At the SCAN+rVV10 level, Te4As3PI4 in P3m1 (remark: doubtful) shows an average electron effective mass of 0.63 m_0.
At the DFT (PBEsol) level, MgHg₂Zn₂Te₅ in I4̄m2, no. 119 shows an average electron effective mass of 0.04 m_0.
At the r2SCAN+D3(BJ) level, CsRb₂NbSe₃Te in Cm, no. 8 shows an average electron effective mass of 1.29 m_0.
At the rMS-RPBEl level, Sr₂SbSnAs in P2₁/m, no. 11 shows an average electron effective mass of 0.19 m_0.
At the DFT (PBEsol) level, GaVO4 in Cmcm shows an average electron effective mass of 2.89 m_0.
According to HSE06+D3(BJ), HfOHI in R3̄m, no. 166 has an average electron effective mass of 0.69 m_0.
At the r2SCAN+SOC level, YSbS₃ in P2₁/m, no. 11 (remark: doubtful) shows an average electron effective mass of 0.86 m_0.
According to PBEsol+U, Cd₄ZnS₄Se in R3m, no. 160 has an average electron effective mass of 0.11 m_0.
According to DFT (r2SCAN), ScCuSTe in C2/m, no. 12 has an average electron effective mass of 0.99 m_0.
According to DFT (r2SCAN), CdHg₂Zn₂Te₅ in I4̄m2, no. 119 has an average electron effective mass of 0.05 m_0.
According to GLLB-SC, Ba₄AsSe₂Cl in P2/m, no. 10 (remark: doubtful) has an average electron effective mass of 0.44 m_0.
At the DFT-LDA level, BaNb₂F₆ in P3̄1m, no. 162 (remark: doubtful: the gap is so narrow that the bands may be inverted) shows an average electron effective mass of 0.19 m_0.
According to DFT (r2SCAN), NaLiTa₂S₄ in P3̄m1, no. 164 has an average electron effective mass of 0.53 m_0.
At the TM level, PoAl₂S₄ in I4/m, no. 87 (remark: doubtful) shows an average electron effective mass of 1.23 m_0.
At the DFT (PBEsol) level, K₃RbSr₄Bi₄ in I4mm, no. 107 shows an average electron effective mass of 0.15 m_0.
At the PBEsol+D3(BJ) level, ZnIn₂SnP₄ in I4̄2m, no. 121 shows an average electron effective mass of 0.07 m_0.
According to BEEF-vdW, Sr₂ZnCdO₂Se₂ in Cm, no. 8 has an average electron effective mass of 0.23 m_0.
At the DFT (r2SCAN) level, Na₂LiSb in F4̄3m, no. 216 shows an average electron effective mass of 0.28 m_0.
At the TASK level, RbMgInF₄ in I4mm, no. 107 shows an average electron effective mass of 0.64 m_0.
At the DFT (r2SCAN) level, Ca3Zn3BiAs2H3 in R3 shows an average electron effective mass of 0.30 m_0.
According to MGGAC, AlNO₄ in P2₁, no. 4 has an average electron effective mass of 0.55 m_0.
According to r2SCAN+rVV10, GaPOS₃ in P1, no. 1 has an average electron effective mass of 0.77 m_0.
According to DFT (PBEsol), Ti₂PtNiGe₂ in P4̄m2, no. 115 has an average electron effective mass of 0.92 m_0.
At the hybrid DFT (HSE06) level, Sr3Ca5N4F4 in Cm shows an average electron effective mass of 0.40 m_0.
According to AM05, CsLuTe2 in R-3m has an average electron effective mass of 0.39 m_0.
At the DFT (PBEsol) level, ScGe₂NbO₈ in I4̄, no. 82 (remark: doubtful) shows an average electron effective mass of 1.93 m_0.
At the PBEsol+D3(BJ) level, BaAlGaB2O7 in R3 shows an average electron effective mass of 0.57 m_0.
At the DFT (PBEsol) level, Zn₇Se₂S₄Te in Cm, no. 8 shows an average electron effective mass of 0.13 m_0.
According to TASK, BaSrTe₂ in R3m, no. 160 has an average electron effective mass of 0.49 m_0.
At the DFT (PBEsol) level, Y₂H₂SOSe₂ in Pm, no. 6 (remark: doubtful) shows an average electron effective mass of 0.93 m_0.
According to DFT (PBEsol), Ag4C2SO5 in Pm has an average electron effective mass of 1.00 m_0.
At the DFT (r2SCAN) level, PbPtO₄ in I4₁md, no. 109 (remark: doubtful) shows an average electron effective mass of 0.34 m_0.